Simulation summary

Calculations on Ti3NbNi4 in I4mm with HSE06 yield a volume of 13.5 Å³ per atom.

With r2SCAN, we obtain for Nb3MoRu2 in Cmmm a volume of 16.0 Å³ per atom.